First-principles data

Formula, Case, Functional, Remark, Result
SrTiO3 (amorphous), "reaction Sr-O + HF → Sr-F + H-O of one molecule with one Sr-O bond, one Sr–O bond (2.66 Å, chosen for a low saddle-point energy), Sr under attack 7-fold coordinated by O, leaving O shared by 1 Ti and 3 Sr at 81°, 107° and 136° to the bond", r2SCAN+rVV10, this method missed its lab check on reaction energies; a learned potential made the glass; other bonds change too; the search is unsure in glasses with a metal; the molecule falls apart with no barrier; the attacked bond doesn't fully break, "energy change on reaction, starting from the free gas and the gas-free glass (negative when favoured) -1.52 eV"
α-cristobalite SiO2(101) with 4.9 single silanols per nm², "etch step (*O)2Si(OH)2 + H2O(g) → (*O)Si(OH)3 + *OH (H2O breaking the Si-O back bond, with a neighbouring group of the surface as the proton's relay; once the site has reacted with 1 H2O), 1.63 nm² cell", r2SCAN+rVV10, -, ZPE correction to Ea (adsorbed state → TS) -0.09 eV; ZPE(TS) − ZPE(separated reactants) 0.02 eV; zero-point energy correction to the adsorption energy prior to reaction 0.12 eV; ZPE(product) − ZPE(separated reactants) 0.06 eV
additional Br atom in a-Ti42Si8N50, "in one cell, at the most stable site, with nearby atoms Ti 2.49, Ti 2.55, Ti 2.71, Ti 2.72, Si 2.75, N 2.78 Å away", r2SCAN meta-GGA, "a most stable site has a host atom moved to another place, and a lower one may have been missed; a learned potential made the glass", lowest of the three Br vibrational frequencies with host atoms fixed 151 cm⁻¹; frequency of the second-lowest of the three bromine vibrational modes with the host held fixed 192 cm⁻¹; highest of the three normal-mode frequencies of bromine in a rigid host 227 cm⁻¹
reaction Co(iPr-amd)2(g) + 4 SiH2Cl2(g) → CoSi2(s) + 2 SiHCl3(g) + 4 CH3CCH(g) + 2 CH3CN(g) + 8 H2(g) + N2(g) + 2 HCl(g), "iPr-amd: N,N'-diisopropylacetamidinate", rev-vdW-DF2, "this method missed its lab check, putting depositions too far uphill", "electronic reaction energy ΔEr 12.30 eV; ΔrG at 200 °C, pi = 1 bar for every gas 0.70 eV; ΔrG at 300 °C, pi = 1 bar for every gas -1.29 eV; ΔrG at 400 °C, pi = 1 bar for every gas -3.30 eV"
a-In-Zn-O (cation ratio In:Zn = 2:1), "24 Zn atoms, quenched sample no. 8, free of defects", r2SCAN meta-GGA, such values missed their lab check; a learned potential made the glass, site-averaged absolute value of C_Q for ⁶⁷Zn (all Zn sites) 20.0 MHz; magnitude of the ⁶⁷Zn quadrupole coupling constant C_Q averaged over the 19 atoms with 4 O nearest neighbors 20.5 MHz; magnitude of the ⁶⁷Zn quadrupole coupling constant C_Q averaged over the 5 atoms with 5 O nearest neighbors 18.0 MHz
SiH2I adsorbed on Si-terminated MnP-type RhSi(011) (axes b < a < c) precovered with 4.4 CH2CHCH2 per nm², periodic surface cell of 1.58 square nanometres, optB88-vdW//rev-vdW-DF2, "the same calculation in rev-vdW-DF2 missed its lab check on clean surfaces; the layer rearranges into a higher form than its reference, and a lower one may exist", "reaction energy to form it from the gases SiH4, HI and H2 -1.18 eV; change in adsorbate binding energy from the clean surface (positive = weakened, negative = strengthened) 1.06 eV"
an extra Ir atom in amorphous GeS2, Fermi level at mid-gap, HSE06 on r2SCAN geometries, not checked against measurements; a learned potential made the glass; no lower charge was tried; the guest binds to a flaw of the glass in some cells, stable charge state q -1 e
"SiH3(NMe2) adsorbed on diamond(111), with one H on each top C atom", "coverage 1.14 per nm², intact", ωB97M-V//r2SCAN+rVV10, not checked against measurements, adsorption energy E_ads (negative = exothermic) -0.51 eV